Computed values

[DFT-r2SCAN] Sc2RhIr (No. 123): unscreened plasma energy of the conduction electrons = 3.59 eV, minimum Drude plasma frequency over polarization directions = 3.44 eV, position of the lowest plasmon resonance = 11.24 eV, plasmonic FOM (−Re ε/Im ε) at 633 nm = 0.75, percentage of solar radiation absorbed by an opaque slab = 39 %, luminous transmittance T_lum for a 10 nm thin film = 44 %
[r²SCAN+rVV10] EuYbI4 (No. 10): electron effective mass m* = 0.62 m_0
[r²SCAN+rVV10] TlCuTeSe3 (No. 63): main component V_zz of the EFG tensor at Te = -27.2 ×10²¹ V/m², η_Q(Te) = 0.08
[r²SCAN+U] BaCuRuO5 (C2/c): number of 5p electrons per barium atom in filled states = 5.9, occupied Ba 5p band center relative to the Fermi level = -10.88 eV, number of 3d electrons per copper atom in filled states = 9.2, occupied Cu 3d band center relative to the Fermi level = -3.84 eV, number of 4d electrons per ruthenium atom in filled states = 5.5, occupied Ru 4d band center relative to the Fermi level = -4.94 eV
[DFT-r2SCAN] GdCo9Si2 (No. 141): number of 3p electrons per silicon atom in filled states = 3.2, occupied Si 3p band center relative to the Fermi level = -4.78 eV
[r²SCAN shifted to the HSE06 gap] CaTi4N6 (Cmcm): RI at 589 nm (along a) = 3.57, refractive index for 589 nm light polarised parallel to the b-axis = 3.25, index of refraction for c-polarized light (589 nm) = 3.68
[DFT-r2SCAN] SrGaF6 (No. 166): net magnetic moment μ = 0.12 μB per atom
[DFT-r2SCAN] La2Sc2Pt2O (No. 139): elastic constant C11 = 135 GPa, elastic constant C12 = 90.5 GPa, elastic constant C13 = 86.8 GPa, elastic constant C33 = 118 GPa, elastic constant C44 = 28.9 GPa, elastic constant C66 = 42.3 GPa
[DFT-HSE06] Lu4MnS7 (No. 8): calculated VBM–CBM gap = 1.83 eV
[DFT-r2SCAN] Ag4Ga (No. 87): product of resistivity and electron mean free path along the least favourable axis = 10.2 ×10⁻¹⁶ Ω m²
[DFT-r2SCAN] Y2CuGe4 (No. 38): formation enthalpy = -0.62 eV atom⁻¹
[DFT-r2SCAN] Ta4WRu3 (No. 139): optical reflectivity R at 450 nm = 60 %, optical reflectivity R at 550 nm = 57 %, optical reflectivity R at 633 nm = 55 %, optical reflectivity R at 650 nm = 54 %